Calculated properties

RhAl (CsCl prototype), Σ3 (112)[11̄0] symmetric tilt grain boundary, W on Al site, X_Al substitutional at the GB, distance to GB plane 1.3 Å, one X atom per 0.87 nm² by r²SCAN (remark: not checked against measurements) -> energy of the segregated solute minus that of the solute on a substitutional site in bulk RhAl -0.78 eV